DFT results

Q: What does RPBE at r2SCAN's lattice give for F on the O site in zincite (ZnO) (defect charge +1, point group C3v)?
A: The average F–Zn bond length over 4 bonds to the defect F is 2.162 Å.